Computed values

Compound	Symmetry	Case	Method	Remark	Result
RbAsTe2	R3m	-	TPSS	-	enthalpy of formation -0.40 eV per atom
Ag2HgS4Sn	I-42m	uniaxial [001] strain of -1%	r2SCAN meta-GGA	without LO-TO splitting	maximum zone-center phonon frequency (no LO-TO splitting) 334 cm^-1
KCdP	P63/mmc	-	GAM	-	volume per atom 29.3 A^3/atom
AlLa2Ni2Si	P4mm	-	HSE06 hybrid DFT	without LO-TO splitting	maximum zone-center phonon frequency (no LO-TO splitting) 314 cm^-1
Nb5Ti	C2/m	-	HISS	-	lowest zone-center optical phonon frequency (negative if imaginary) 109.0 cm^-1
AlGaS3	Cmc21	-	HSE06+D3(BJ)	doubtful	electron effective mass m* 0.43 m0
CsIrS2	R-3m	-	r2SCAN meta-GGA	-	enthalpy of formation -0.83 eV per atom
Cu2GeS2Se2Zn	Fmm2	-	PET-OMat-S (machine-learned potential)	-	enthalpy of formation -0.40 eV per atom
CdO2Sr	R-3m	-	DFT (PBEsol)	doubtful	hole effective mass mh* harmonically averaged over directions 0.975 m0
AuI4Rb5	I4/mmm	+0.5% equibiaxial strain in (001)	r2SCAN meta-GGA	-	lattice strain perpendicular to the (001) planes -0.093 %
InGa2AlO6	R-3	+0.75% biaxial strain in the (0001) plane	DD-RSH-CAM	-	calculated electronic band gap 5.80 eV
Zr2Zn2Ag2InAl	P-4m2	-	DFT (PBEsol)	-	lowest zone-center optical phonon frequency (negative if imaginary) 33.48 cm^-1